We ran PET-OMat-S (machine-learned potential) on YTiCdSi2 in #156 and found that its enthalpy of mixing ΔH_mix from the P-3m1 end members YTi2Si2 and YCd2Si2 is -31.56 meV per atom.